Task: estimate the MACE-MPA-0 (machine-learned potential) result for tetragonal AlTaO$_4$ (aluminum tantalum oxide) in I4$_1$/a, tetragonal.
Answer: energy relative to the P2/c structure 45.05 meV/atom

Q: What does MACE-MPA-0 (machine-learned potential) give for YNbO4 in P2/c (started as Pc)?
A: The energy relative to the P2/c structure is 0.00 meV/atom.

Q: What does GFN1-xTB (tight binding) give for zinc-blende Sn$_{0.5}$Ge$_{0.5}$?
A: The energy relative to the P2/c structure is 123.4 meV/atom.

Task: estimate the EAM (force field) result for B2 FeCo in Pm-3m, cubic.
Answer: energy relative to the P2/c structure 4.46 meV/atom

Task: estimate the GGA-PBE result for fergusonite TaYO$_4$ in C2/c, monoclinic (remark: doubtful: it includes the strain energy of another functional's geometry).
Answer: energy relative to the P2/c structure 3.99 meV/atom

Q: What does optB88-vdW give for SiSn in Pm-3m (remark: doubtful: it includes the strain energy of another functional's geometry)?
A: The energy relative to the P2/c structure is 208.4 meV/atom.